DFT results

Task: estimate the optB88-vdW result for Na<sub>2</sub>ScTiO<sub>4</sub> (sodium scandium titanium oxide) (P2/m, #10) (on the lattice of Na2ScCrO4).
Answer: density of states within about 0.2 eV of the Fermi level 0.380 states/eV per atom, spin polarisation near the Fermi level 71.95 % and largest spin moment on one atom 0.695 μB

Q: What does r2SCAN give for the Ni-In compound NiIn<sub>4</sub> (I4/mmm, #139)?
A: The density of states within about 0.2 eV of the Fermi level is 0.430 states/eV per atom.

Task: estimate the r2SCAN result for La<sub>6</sub>Al<sub>2</sub>NO (Fm-3m, #225) (-3% biaxial strain in the (110) plane, other dimensions held) (remark: doubtful).
Answer: density of states within about 0.2 eV of the Fermi level 0.383 states/eV per atom

Task: estimate the v2-sregTM result for Au<sub>2</sub>In<sub>3</sub>Sb<sub>2</sub> (gold indium antimonide) (Fmm2, #42).
Answer: density of states within about 0.2 eV of the Fermi level 0.427 states/eV per atom